Calculated properties

crystal & symmetry & case & functional & remark & aluminum-27 nuclear quadrupole coupling eQV_zz/h [MHz] & integrated spin magnetization in the atom's Voronoi volume [electrons] \\
\hline
AlN (aluminium nitride) & - & Zn-Mg pair (ZnAl–MgAl), charge 0, spin 1, about Cs symmetry, nucleus: Al with 4 N at 1.84 to 1.92 Å, 3.84 Å from the atom with the most spin, mean of 2 alike & DD-PBE0 on HSE06 geometries & - & 5.66 & -0.002 \\
α-aluminium oxide & - & Zr-C pair (ZrAl–CAl), charge -1, spin 1/2, about C1 symmetry, nucleus: Al with 6 O at 1.81 to 1.97 Å, 2.68 Å from the atom with the most spin & DD-PBE0 on HSE06 geometries & this charge is never the stable one & -2.92 & 0.013 \\
monoclinic HfO2 & P21/c & Al on Hf's site next to W on Hf's site, charge -2, spin 3/2, about C1 symmetry, nucleus: Al with 6 O at 1.86 to 2.18 Å, part of the defect, 3.79 Å from the atom with the most spin & PBEsol on HSE06 geometries & - & 3.44 & 0.006 \\
monoclinic zirconium oxide & - & Al-Al pair (AlZr–AlZr), charge -1, spin 1/2, about C1 symmetry, nucleus: Al with 4 O at 1.84 to 1.88 Å, part of the defect, 2.65 Å from the atom with the most spin & PBEsol on HSE06 geometries & this charge is never the stable one & 9.89 & -0.004 \\
diamond (carbon) & - & O-Al pair (OC–AlC), charge 0, spin 1/2, about Cs symmetry, nucleus: Al with 1 O at 1.71 Å and 3 C at 1.77 to 1.80 Å, part of the defect, 2.66 Å from the atom with the most spin & DD-PBE0 on HSE06 geometries & - & 23.6 & 0.008 \\